Simulation summary

Q: What does r²SCAN give for PtCdIn (R-3m)?
A: The ρ_calc is 10.74 g/cc, the cohesive energy of the solid is 3.52 eV per atom and the DOS at the Fermi level is 0.40 per eV per atom.

Q: What does r²SCAN give for NaMgP (P-62m, #189)?
A: The ρ_calc is 2.19 g/cc and the cohesive energy of the solid is 2.71 eV per atom.

Q: What does r2SCAN+rVV10 give for Na2IBr (R-3m)?
A: The ρ_calc is 3.60 g/cc, the E_hull (compound itself excluded from the hull) is 12 meV/atom and the cohesive energy of the solid is 2.92 eV per atom.

Task: estimate the r²SCAN result for RbLiHfTe3 (Cmcm, #63).
Answer: ρ_calc 5.70 g/cc, E_hull (compound itself excluded from the hull) 14 meV/atom and cohesive energy of the solid 3.73 eV per atom

Task: estimate the r²SCAN result for ZrNb7 (P4/mmm, #123).
Answer: ρ_calc 8.28 g/cc, cohesive energy of the solid 6.29 eV per atom and DOS at the Fermi level 1.542 per eV per atom

Task: estimate the rev-vdW-DF2 result for beryllium bromide (P4_2/nmc, #137).
Answer: ρ_calc 3.93 g/cc
Measurements on BeBr2 (orthorhombic, Ibam) find a density of 3.465 g/cm³ (298 K).

Q: What does r²SCAN give for BaPt6B4 (P-3m1, #164)?
A: The ρ_calc is 12.73 g/cc, the E_hull (compound itself excluded from the hull) is 4 meV/atom, the cohesive energy of the solid is 6.04 eV per atom and the DOS at the Fermi level is 0.28 per eV per atom.

Task: estimate the r2SCAN+rVV10 result for SrPr2Pt3 (Cmcm, #63).
Answer: ρ_calc 10.69 g/cc, E_hull (compound itself excluded from the hull) 14 meV/atom and DOS at the Fermi level 0.50 per eV per atom

Task: estimate the r²SCAN result for Nb6CuGe (Pm-3).
Answer: ρ_calc 8.56 g/cc, E_hull (compound itself excluded from the hull) 91 meV/atom, cohesive energy of the solid 5.90 eV per atom and DOS at the Fermi level 1.23 per eV per atom

Q: What does r²SCAN give for M-fergusonite lutetium niobate?
A: The ρ_calc is 7.75 g/cc, the E_hull (compound itself excluded from the hull) is -105 meV/atom and the cohesive energy of the solid is 7.11 eV per atom.

Task: estimate the r2SCAN+rVV10 result for NiAlSi2 (R-3m).
Answer: ρ_calc 3.89 g/cc, E_hull (compound itself excluded from the hull) 16 meV/atom, cohesive energy of the solid 4.95 eV per atom and DOS at the Fermi level 0.22 per eV per atom

Task: estimate the r2SCAN+rVV10 result for LaThBeSi3 (Fmmm).
Answer: ρ_calc 6.41 g/cc, E_hull (compound itself excluded from the hull) 8 meV/atom, cohesive energy of the solid 5.52 eV per atom and DOS at the Fermi level 0.50 per eV per atom

Q: What does r²SCAN give for K2Zr3OF12 (R-3m, #166)?
A: The ρ_calc is 4.03 g/cc, the E_hull (compound itself excluded from the hull) is -28 meV/atom and the cohesive energy of the solid is 5.68 eV per atom.

Q: What does r²SCAN give for iron monohydride (F-43m, #216)?
A: The ρ_calc is 6.31 g/cc, the E_hull (compound itself excluded from the hull) is 122 meV/atom, the cohesive energy of the solid is 3.38 eV per atom and the DOS at the Fermi level is 0.47 per eV per atom.

Task: estimate the rev-vdW-DF2 result for vacancy-ordered double perovskite cesium hexabromopalladate(IV).
Answer: ρ_calc 4.77 g/cc and E_hull (compound itself excluded from the hull) -51 meV/atom

Task: estimate the r2SCAN+rVV10 result for CsI3Br (P-6m2, #187).
Answer: ρ_calc 4.47 g/cc, E_hull (compound itself excluded from the hull) 109 meV/atom, cohesive energy of the solid 2.06 eV per atom and DOS at the Fermi level 0.14 per eV per atom

Task: estimate the r²SCAN result for LuAu3 (Pmmn, #59).
Answer: ρ_calc 16.71 g/cc, E_hull (compound itself excluded from the hull) -8 meV/atom, cohesive energy of the solid 4.39 eV per atom and DOS at the Fermi level 0.33 per eV per atom

Task: estimate the r²SCAN result for TiO2 (P2/m).
Answer: ρ_calc 4.08 g/cc, E_hull (compound itself excluded from the hull) 35 meV/atom and cohesive energy of the solid 6.75 eV per atom
Measurements on TiO2 (phase not stated) find a cohesive energy of 6.62 eV per atom. Measurements on TiO2 (α) find a density of 4.14 g/cm³.

Q: What does rev-vdW-DF2 give for nitrosonium hexafluorophosphate (R3, #146)?
A: The ρ_calc is 2.65 g/cc and the E_hull (compound itself excluded from the hull) is -18 meV/atom.

Task: estimate the r²SCAN result for Sr2ZnP2 (Pmmn, #59).
Answer: ρ_calc 3.98 g/cc, E_hull (compound itself excluded from the hull) -57 meV/atom and cohesive energy of the solid 3.48 eV per atom

Task: estimate the GGA-PBE result for WC-type rhenium monocarbide.
Answer: ρ_calc 16.30 g/cc, E_hull (compound itself excluded from the hull) 219 meV/atom, cohesive energy of the solid 7.63 eV per atom and DOS at the Fermi level 0.39 per eV per atom

Task: estimate the r²SCAN result for potassium hexafluoroarsenate (R-3, #148).
Answer: ρ_calc 3.43 g/cc, E_hull (compound itself excluded from the hull) -250 meV/atom and cohesive energy of the solid 3.77 eV per atom

Q: What does vdW-DF3-opt2 give for AgBr4 (R-3m, #166)?
A: The ρ_calc is 4.75 g/cc, the E_hull (compound itself excluded from the hull) is 36 meV/atom and the DOS at the Fermi level is 1.24 per eV per atom.

Task: estimate the rev-vdW-DF2 result for antimony triiodide (Immm, #71).
Answer: ρ_calc 5.15 g/cc
In the lab, SbI3 (trigonal (red), AsI3 type, R-3) shows a density of 4.93 g/cm³ (powder, 298 K, X-ray density).

Task: estimate the r2SCAN+rVV10 result for NaGaSe2 (Fdd2).
Answer: ρ_calc 4.17 g/cc and cohesive energy of the solid 3.39 eV per atom

Q: What does rev-vdW-DF2 give for BaHCl (P4/nmm)?
A: The ρ_calc is 4.21 g/cc and the E_hull (compound itself excluded from the hull) is -43 meV/atom.
When BaHCl (P4/nmm) is measured, the density is 4.15 g/cm³ (PbFCl type).

Q: What does r2SCAN+rVV10 give for TbThPbBi (F-43m, #216)?
A: The ρ_calc is 11.38 g/cc, the E_hull (compound itself excluded from the hull) is 300 meV/atom and the DOS at the Fermi level is 1.05 per eV per atom.

Q: What does r2SCAN+rVV10 give for KAuF2 (I4/mcm, #140)?
A: The ρ_calc is 6.53 g/cc, the E_hull (compound itself excluded from the hull) is 178 meV/atom and the cohesive energy of the solid is 3.43 eV per atom.

Task: estimate the r2SCAN+rVV10 result for CsBeNbO4 (F-43m, #216).
Answer: ρ_calc 3.88 g/cc, E_hull (compound itself excluded from the hull) 55 meV/atom and cohesive energy of the solid 6.05 eV per atom

Q: What does r2SCAN+rVV10 give for Li5Sb4 (C2/m, #12)?
A: The ρ_calc is 4.45 g/cc, the cohesive energy of the solid is 2.59 eV per atom and the DOS at the Fermi level is 0.277 per eV per atom.

Q: What does r2SCAN+rVV10 give for Ge5Te2 (P-4m2, #115)?
A: The ρ_calc is 5.41 g/cc, the E_hull (compound itself excluded from the hull) is 60 meV/atom, the cohesive energy of the solid is 3.60 eV per atom and the DOS at the Fermi level is 0.11 per eV per atom.

Q: What does rev-vdW-DF2 give for NaAgWSe4 (I222, #23)?
A: The ρ_calc is 5.27 g/cc and the E_hull (compound itself excluded from the hull) is 125 meV/atom.